SiO2(101) (α-cristobalite, 4.9 single silanols/nm²), band of the antisymmetric C-H stretch of CH3 bonded to C (12 modes per cell) at the reacting site after the step O-H* + Hf(OiPr)4 → O-Hf(OiPr)3* + iPrOH, 1.6 nm² cell
functional: GGA-PBEsol
remark: not checked against measurements; another conformer than in r2SCAN+rVV10; the product may have lower forms
absolute IR intensity A per cell (E-field perpendicular to the surface): 49 km/mol